Task: estimate the GGA-PBEsol result for Co2Pd2Ag5Sn3 (P3m1) (remark: doubtful: the cell and its end members may not have kept one structure).
Answer: excess enthalpy over a mechanical mixture of P3m1 Co4Ag5Sn3 and P3m1 Pd4Ag5Sn3 8.945 meV/atom